Computed values

With r2SCAN+rVV10, we obtain for the reaction C4H9S* + H2 → BuSH + H* at a full inhibitor layer of butanethiol (bound by BuSH → C4H9S* + ½ H2; 5.6 per nm²) on bare TiN(100) slab (simulation cell cross-section 1.78 nm²) (remark: an unconfirmed saddle) a qB(reacting S, TS) from Bader charge analysis of -0.22 e.
Calculations on the reaction C2H5S* + H2 → EtSH + H* at a full inhibitor layer of ethanethiol (bound by EtSH → C2H5S* + ½ H2; 6.1 per nm²) on clean Cu(111) surface (simulation cell cross-section 1.48 nm²) with r2SCAN+rVV10 yield a qB(reacting S, TS) from Bader charge analysis of -0.35 e.